First-principles data

r2SCAN with HSE06 band edges predicts that the point defect F_O in KNa2BO3 in Pmmn (Wyckoff position 2b at (0.25, 0.75, 0.96)) has an unpaired electron count at charge +1 of 0.00, an unpaired electron count at charge 0 of 1 and an unpaired electron count at charge -1 of 0.00.
r2SCAN+rVV10 predicts that niobium dissolved at low concentration in europium oxyiodide in P4/nmm (remark: it replaces Eu; with a chemical potential of -5.3 eV for the replaced atom) has an impurity solution energy relative to its pure element of -6.10 eV.
HSE predicts that BaNiPdO4(110) surface in Imma (terminated by half a plane of Ba over 2 O, from the bulk band edges) has an ionisation energy of 4.0 eV.
r2SCAN+rVV10 with HSE06 band edges gives the point defect Ge_As in lanthanum diarsenide in P21/c (4e site at (0.28, 0.62, 0.45), most favorable growth conditions for the defect) a formation energy with the Fermi level at midgap of 0.91 eV.
r2SCAN+rVV10 with HSE06 band edges predicts that the point defect V_C in C4H8Li2O8 in P-1 (2i, frac. coords. 0.38 0.84 0.17, atomic μ fixed by the host's decomposition phases) (remark: further charges may be stable) has a formation energy with the Fermi level at midgap of 0.42 eV.
r²SCAN predicts that BaPdSi(100) surface in P213 (terminated by Si over Ba) has an E_vac − EF of 3.0 eV.
CCSD(T) embedded in RPA+ predicts that Li hopping between interstitial positions in gallium phosphide (q=+1) (remark: The region's orbitals weren't clearly set apart from the rest in both structures, so the two regions may not be alike) has a migration energy Em for 3D transport of 0.66 eV.
r²SCAN gives YRh2(110) surface in Fd-3m (terminated by Rh over YRh and, on the other side, terminated by YRh over Rh) a mean surface excess energy per unit area of 2.01 J/m2 and a half the trace of the mean surface stress tensor (tensile positive) of 1.4 N/m.
HSE gives the Te_As–O_As pair in gallium arsenide a metastable (+2/+1) CTL above the VBM of 0.82 eV and a metastable (+2/+1) CTL below the CBM of 0.52 eV.
r²SCAN gives CoPd3(100) surface in P4/mmm (terminated by CoPd over 2 Pd and, on the other side, terminated by 2 Pd over CoPd) a mean surface excess energy per unit area of 1.80 J/m2 and a half the trace of the mean surface stress tensor (tensile positive) of 1.0 N/m.
r²SCAN predicts that the (O_P + P_O) defect complex in PdP2O6 in Pmna (charge: 0) (remark: ends as another defect, in which an exchanged atom lies far from the site that it was given) has an E_f (close antisite pair) of 10.54 eV.
r2SCAN with HSE06 band edges gives Cu vacancy in Tb3CuSnS7 in P63 (remark: 4f levels left out) a (+1/-1) CTL above the VBM of 0.41 eV and a (+1/-1) CTL below the CBM of 2.15 eV.